Simulation summary

Q: What does r2SCAN meta-GGA give for CaBAsO5 [C2/c]?
A: The total magnetic moment per atom is 0.00 μB per atom.

Experiment gives MnB2 (P6/mmm) a saturation moment per atom of 0.19 μB (per Mn atom, corrected for Mn3B4 impurity).
Task: estimate the DFT (PBEsol) result for MnB2 [P6/mmm].
Answer: total magnetic moment per atom 0.00 μB per atom